DFT results

Gd3 Mo6 O24 Sb1 in P1 by r2SCAN => bulk modulus 61 GPa
Cu2ZnSiTe2S2 in C2 by r2SCAN (remark: no self-trapped carrier was found) => self-trapping energy of the hole polaron 0.00 eV
K-Au-Hg compound K₂AuHg in P2₁/m by r2SCAN => cell volume per atom 35.1 Å^3/atom
Ag2 Ge1 Se1 Te2 in Cmc2₁, Zn interstitial by the study of a defect (r2SCAN+rVV10, against HSE06's band edges) => defect formation energy at mid-gap under the most favorable growth conditions 1.66 eV, formation energy of the interstitial with the Fermi level at midgap, referenced to the pure element 0.39 eV
Ca-Pb compound Ca₆Pb₅ in Ibam by r2SCAN+rVV10 => cell volume per atom 31.2 Å^3/atom
Al1 N3 Si1 Sr1 in P2₁ by r2SCAN => cell volume per atom 12.2 Å^3/atom
Nb-Au compound NbAu₃ in Pmmn, (0 0 1)-oriented surface by r2SCAN => work function Φ 4.86 eV
chalcopyrite lithium gallium telluride in I4̄2d, face: (2 1 1) by r2SCAN => mean surface energy of the equilibrium morphology 0.35 J m-2, area fraction of the dominant facet family in the Wulff shape 47 %, flatness of the Wulff construction 1, elongation of the Wulff polyhedron 1.09, sphericity of the Wulff shape 0.93, nanoparticle formation energy (size 5 nm) -0.660 eV/atom
Bi2 O6 Te1 in Cmce by HSE06 => calculated lowest direct bandgap 2.94 eV, calculated band gap with SOC 2.89 eV
P1 Sb3 Sn2 Zn2 in C2 by G0W0@r2SCAN (with r2SCAN's spin-orbit coupling added) => calculated E_g^dir (G0W0+SOC) 0.34 eV, calculated minimum direct gap minus fundamental gap from G0W0 with spin-orbit coupling 0.00 eV
manganese cobalt silicide Mn₂Co₃Si in P3̄m1, neutral Co vacancy defect, Co-rich limit by r2SCAN => formation energy E_f 2.04 eV
hafnium tantalum germanide Hf₂TaGe₂ in P4/mbm, (1 0 0)-oriented surface by r2SCAN => surface energy γ 2.25 J m-2
Ca3 O9 Si2 Zr1 in P2₁/c by r2SCAN => ρ_calc 3.49 g/cc, E_compound − E_competing phases -7 meV per atom, cohesive energy of the solid 6.52 eV/atom [measured: density 3.48 g/cm³ (baghdadite, from X-ray cell)]
In2SiSe in I-42d by r2SCAN+rVV10 => ρ_calc 4.89 g/cc, E_compound − E_competing phases 89 meV per atom, cohesive energy of the solid 3.44 eV/atom
RuW7S16 in Cm by HSE06+D3 => ρ_calc 7.84 g/cc, E_compound − E_competing phases 113 meV per atom
nickel platinum silicide Ni₇PtSi₈ in P1̄, (2 0 1̄)-oriented surface, without spin polarization by r2SCAN => surface energy γ 1.86 J m-2
Ba2ZnP2 in Ibam, (011) surface by r2SCAN+rVV10 => surface energy γ 0.69 J m-2
palladium boride Pd₇B₃ in P6₃mc, (0001)-oriented surface by PBEsol => surface energy γ 1.78 J m-2
Ca6 Ge2 O1 in P2₁/c, Cu interstitial by the study of a defect (r2SCAN, against HSE06's band edges) => defect formation energy at mid-gap under the most favorable growth conditions 1.29 eV, formation energy of the interstitial with the Fermi level at midgap, referenced to the pure element 1.04 eV
Y2NiRuO6 in P21/c, neutral O vacancy by r2SCAN => vacancy-induced change in total magnetic moment 0.00 μ_B
ordered Mg₀.₅Hg₀.₅Te in R3m by r2SCAN => ΔE for the lowest-energy site swap of two unlike atoms 0.02 eV
Al6 O12 Sr4 Te1 in I4̄3m by r2SCAN+U, at the ground state's structure => estimated energy separation from the Ce³⁺ 5d state to the conduction band minimum 0.25 eV
Co4InGe6 in I-42m by r2SCAN => cell volume per atom 14.9 Å^3/atom
silver lead zirconium oxide AgPb₁₅Zr₁₆O₄₈ in R3 by r2SCANh => ρ_calc 7.91 g/cc, E_compound − E_competing phases 63 meV per atom
lanthanum aluminum antimonide La₂AlSb₄ in P4̄m2 by r2SCAN+rVV10 => formation enthalpy -0.92 eV/atom
Mn-Au compound MnAu₈ in I4/mmm by r2SCAN => magnetization M 0.00 μ_B/atom
Ca1 Ge1 O5 Zr1 in P1̄ by r2SCAN+rVV10 => bulk modulus 116 GPa
VSe₂ (vanadium diselenide) in P6₃/mmc, without spin polarization by r2SCAN+rVV10 => ρ_calc 5.85 g/cc, cohesive energy of the solid 4.24 eV/atom, Fermi-level density of states 0.942 per eV per atom
scandium palladium silicide ScPd₇Si₂ in I4/mmm, (1 1 8)-oriented surface by r2SCAN => surface energy γ 1.63 J m-2
Ir-Hf-In compound Ir₂HfIn in I4/mmm by r2SCAN => bulk modulus 220 GPa
Ti-Mo-In compound Ti₄₇MoIn₁₆ in Cm by r2SCAN => bulk modulus 103 GPa
uranium nickel germanide UNi₂Ge₂ in I4/mmm, (1 0 5)-oriented surface by r2SCAN => work function Φ 3.82 eV